pristine monoclinic HfO2(-111), surface Hf atom (bonded to 7 O, and to S of the adsorbate; 1.5 Å below the adsorbate-free surface's top heavy atom) beside reacted MeSH (split into CH3S (on Hf) and H (on O)), coverage 0.76 per nm² by PBEsol ΔSCF on r²SCAN+rVV10 geometries (remark: its lab check passed, but had no case like this; its calibration, in a metal, may not carry over; other products may be lower; less sure for a transition metal in a compound) => core-level Hf 4f7/2 binding energy (from the vacuum level of the adsorbate-free surface, calibrated to one measured line) 21.30 eV